First-principles data

a-Se0.66Sb0.2Ge0.14; r²SCAN+rVV10 (remark: a learned potential made the glass); electronic dielectric constant εel 8.17; static dielectric constant (electronic + ionic) 16.1